Simulation summary

Q: What does GGA-PBEsol give for C on S's site next to interstitial H in 2H-MoS2 in P63/mmc (2H polytype, at the measured lattice, charge -1, C3v symmetry)?
A: The bond length H-C (at the defect) is 1.103 Å.

Q: What does PBEsol at r2SCAN's lattice give for the H–Mg complex (H(i)–Mg(C)) in cubic diamond (carbon) (charge +1, Cs but nearly C3v symmetry)?
A: The bond length H-C (at the defect) is 1.036 Å.

Task: estimate the r²SCAN result for the N–H complex (N(i)–H(i)) in 4H-silicon carbide (4H polytype, charge 0, Cs symmetry).
Answer: bond length H-C (at the defect) 1.094 Å, bond length N-C (at the defect) 1.409 Å and net spin moment 0 μB